Computed values

GGA-PBEsol gives LaCo (P63/mmc, no. 194) (biaxial ε∥ = -0.5%, (0001) plane) an orbital moment of the most magnetic element of 0.028 μB, an energy relative to the unstrained cell of 0.575 meV/atom and a mean in-plane stress, positive in tension of -0.637 GPa.
GGA-PBEsol predicts that TiCoNi2 (P4/mmm, no. 123) has an orbital moment of the most magnetic element of 0.027 μB.
GGA-PBEsol predicts that Mn2GeAl (P4/mmm, no. 123) has an orbital moment of the most magnetic element of 0.029 μB.
DFT-LDA predicts that MnAgCuAl (F-43m, no. 216) has an orbital moment of the most magnetic element of 0.009 μB.